Computed values

When a neutral Sn interstitial in SnPtS4 (P-3m1) (36-atom cell) is calculated with TM (remark: doubtful), the total spin moment per cell is 0.188 μ_B and the highest spin magnetic moment among all atomic sites is 0.011 μ_B. We ran vdW-DF-C09 on an Ir_Ta center (site 2 of 2) in SrTa4O11 (P6_322) (1 in 8) and found that its total spin moment per cell is 2 μ_B and its highest spin magnetic moment among all atomic sites is 1.013 μ_B. When a neutral N vacancy (next to 1 In and 5 Y) in YScInN3 (P4/nmm) (48-atom cell) is calculated with r²SCAN (remark: doubtful: the moment doesn't fit the electron count, so bands are partly filled on this k-mesh), the total spin moment per cell is 0.556 μ_B and the highest spin magnetic moment among all atomic sites is 0.027 μ_B. When Ag substituting for Cd in Cd2OSe (I-42d) (1 in 16) is calculated with LDA+U, the total spin moment per cell is 0.934 μ_B and the highest spin magnetic moment among all atomic sites is 0.222 μ_B.